Simulation summary

When unstrained CSi (2H, P63mc) is measured, the band gap is 3.33 eV (indirect). wurtzite CSi (+2.4% uniaxial strain along [1-100]) was studied in HSE, where its calculated bandgap equals 3.2 eV. Within PBE0, gittinsite (CaO7Si2Zr) is found to have a calculated bandgap of 7.4 eV.